tetragonal ordered Sr0.75Ca0.25H2 (I4/mmm) was studied in SOGGA (remark: doubtful: the gap is so narrow that the bands may be crossed or inverted), where its calculated direct gap E_g,dir equals 0.203 eV. LuNbO4 (Cmc21) was studied in DD-r2SCANH, where its calculated direct gap E_g,dir equals 5.437 eV. Within DFT-HSE06, NaInS2 (C2) is found to have a calculated direct gap E_g,dir of 2.732 eV. tetragonal BaTa2O6 (P4/mmm) was studied in DFT-HSE06, where its calculated direct gap E_g,dir equals 4.017 eV. Measurements on BaTa2O6 (tetragonal, P4/mbm) find a band gap of 3.8 eV. Within HSE06+D3, monoclinic ordered In0.5Al0.5Cl3 (C2) ((001)-plane biaxial strain: -0.5%) is found to have a calculated direct gap E_g,dir of 5.449 eV, a strain energy per atom of 0.408 meV atom⁻¹ and an average of the two in-plane principal stresses (tension taken as positive) of -0.387 GPa. rhombohedral H4GeNCl3 (R3) (at 1 GPa) was studied in GW (G₀W₀@HSE06), where its calculated direct gap E_g,dir equals 4.079 eV. Within DFT-PBEsol, cubic SrHfF6 (Fm-3m) (input cell with Fm-3m symmetry) is found to have a calculated direct gap E_g,dir of 7.352 eV. Sr3CaCl8 (I4/mmm) was studied in HSE12s, where its calculated direct gap E_g,dir equals 6.617 eV, its isotropic shear modulus μ (Hill approximation) equals 13.87 GPa, its Young's modulus (Voigt–Reuss–Hill average) equals 37.10 GPa, its C11 equals 77.02 GPa, its C12 equals 18.50 GPa and its C13 equals 18.42 GPa. full-Heusler TiRu2Ge (+3.6% shear deformation between [110] and [001]) was studied in DFT-HSE06 (remark: doubtful), where its calculated direct gap E_g,dir equals 0.730 eV. cubic CH4 (I-43m) was studied in vdW-DF3-opt2, where its calculated direct gap E_g,dir equals 7.583 eV. Within HSE06@PBE, orthorhombic RuAl2 (Fddd) (at 4 GPa) is found to have a calculated direct gap E_g,dir of 1.780 eV. orthorhombic ordered GaP0.6As0.4 (Imm2) was studied in HISS, where its calculated direct gap E_g,dir equals 2.381 eV. Experimentally, GaP0.6As0.4 (alloy, F-43m) has a smallest direct gap of 2.16 eV (polycrystal, 1e+17 carriers per cm³, 300 K, electroreflectance).